{"compound": "polar orthorhombic (Pca21) Hf0.5Zr0.5O2 with Sr on 3.12% of the cation sites and W on 3.12% of the cation sites", "system": "stress-free, one quasi-random Hf15Zr15SrWO64 cell, uniform polarization reversal through the tetragonal structure", "method": "r2SCAN+rVV10", "transition-state volume per cation [Å3]": 34.03, "calculated band gap (at the transition state) [eV]": 3.31}
{"compound": "ZrSi2", "space_group": "Cmcm", "system": "Ni migration by the interstitial mechanism, axes c < a < b", "method": "DFT-r2SCAN", "remark": "not checked against measurements", "activation energy for migration within the (010) plane [eV]": 3.11, "upper bound on the 3D migration barrier [eV]": 4.47, "highest saddle-point energy along the Ni diffusion path relative to bulk Ni [eV]": 2.00}
{"compound": "unsupported 6-cation-layer ZrO₂ (101) slab cleaved from the tetragonal P42/nmc phase", "system": "indexed on a 3.6 × 3.6 × 5.2 Å cell, with 2 H2O taken up on each face, doped with 1 La for Zr and 1 interstitial H per 45 Å² cell, dopants in the middle layers", "method": "LDA on r2SCAN+rVV10 geometries", "remark": "not checked against measurements", "solution energy relative to hexagonal La₂O₃, H₂O and monoclinic ZrO₂ [eV per La]": 0.109}
{"compound": "clean (110) surface of tungsten", "system": "surface W atom (bonded to 10 W, and to Si and I of the adsorbate; 0.1 Å above the adsorbate-free surface's top heavy atom; one of 2 alike) beside intact adsorbed SiH2I2, adsorbed at a surface density of 0.88 × 10¹⁴ per cm²", "method": "r2SCAN on r2SCAN+rVV10 geometries", "remark": "at best metastable, as a reacted form is lower", "W Bader charge (ground state) [e]": 0.16, "Bader charge of W with the core hole (hole charge included) [e]": -0.45}
{"compound": "reaction Cu(P(CH3)3)Cp(g) → Cu(s) + P(CH3)3(g) + 5/2 C2H2(g)", "method": "CCSD(T) with measured sublimation enthalpies", "ΔH(298 K) of reaction [eV]": 4.81}
{"compound": "OsAl", "space_group": "Pm-3m", "system": "Re migration by the vacancy mechanism, on Al's site, paired with a vacancy of Al", "method": "optB86b-vdW on r2SCAN geometries", "remark": "not checked against measurements; activation energies built on it missed their lab check", "migration barrier in all three dimensions [eV]": 5.11, "energy of the highest solute–vacancy exchange transition state above the lowest-energy solute–vacancy pair [eV]": 5.11}
{"compound": "S replacing Si at the coincidence-lattice interface between Si-terminated NiSi₂(111) and Ta-terminated TaN(0001) in the WC structure", "system": "area per solute 0.88 nm², supercell with 7:12 surface cells, rotation angle 10.9°, in-plane strains in TaN of -1% and -1%", "method": "DFT-r2SCAN", "remark": "this method missed its lab check; an idealized interface, with no sites tried inside the TaN; the host has moments that may be an artifact; the conductor would break within itself first", "solute-induced change in the work of separation per solute atom in the Rice-Wang model, solute on the NiSi₂ side after fracture (negative = embrittling) [eV]": -0.22, "W_sep(segregated) − W_sep(clean) per unit area, solute on the NiSi₂ fracture surface [J/m²]": -0.04}
{"compound": "bilayer of BiTeBr (Te-Bi-Br from the bottom) on BiTeBr (Br-Bi-Te from the bottom) in AcB AcB stacking", "system": "stacking order: bottom → top, anions: uppercase", "method": "optB86b-vdW", "remark": "not checked against measurements", "interlayer C-mode frequency (rigid-layer approximation) [cm^-1]": 15.9, "interlayer breathing mode frequency in the rigid-layer approximation [cm^-1]": 22.2}
{"compound": "AlH(CH₃)₂(ads) on Al₃Ta(110) (Al-term., 8.6 CH₃/nm² preadsorbed)", "system": "cell cross-section 1.4 nm^2", "method": "rev-vdW-DF2", "remark": "an adsorbed state may be short-lived; the layer has a lower arrangement that the search missed", "d(Al–C) in the adsorbate [Å]": 1.97, "d(Al–H) in the adsorbate [Å]": 1.61}
{"compound": "cubic indium monophosphide", "space_group": "F4̄3m, no. 216", "system": "silver atom occupying an indium lattice site, M_tot = 2 μ_B at q = 0, M_tot = 1 μ_B at q = -1", "method": "DD-r2SCAN + one-dimensional multiphonon theory with HSE06 coupling", "remark": "from an extrapolated curve; other routes probably dominate; such values missed their lab check badly, and real capture can be far faster", "direct nonradiative multiphonon hole capture cross section at T = 300 K, initial charge state -1 [cm²]": 3.2e-16}
{"compound": "ordered Hf₀.₅Zr₀.₅O₂", "space_group": "Pc, no. 7", "system": "yttrium atom occupying a zirconium lattice site complexed with a scandium atom occupying a hafnium lattice site, polar orthorhombic phase, Hf and Zr in alternate (001) planes, charge -1, spin 1/2, about C1 symmetry, nucleus: Hf with 7 O at 2.03 to 2.26 Å, 4.55 Å from the atom with the most spin", "method": "PBEsol on HSE06 geometries", "remark": "this charge is never the stable one; the isotropic part lacks core polarization", "isotropic hyperfine coupling constant of ¹⁷⁷Hf [MHz]": 2.64, "¹⁷⁷Hf anisotropic hyperfine parameter b (A∥ = a + 2b) [MHz]": 1.84}
{"compound": "formation of Sn(N(CH₃)₂)Cl₃ and Al(N(CH₃)₂)2Cl from SnCl₄ and Al(N(CH₃)₂)3 via gas-phase ligand exchange", "method": "ωB97X-D3(BJ)", "new Sn–N bond length in the first product [Å]": 1.98, "MBO(Sn–N) for the new bond in the first product": 0.97, "first product's Hirshfeld charge on tin [e]": 0.58, "length of the new aluminum–chlorine bond in the second reaction product [Å]": 2.10, "Mayer bond order of the new Al-Cl bond in the second product": 1.13, "Hirshfeld partial charge q(Al) in the second product [e]": 0.57}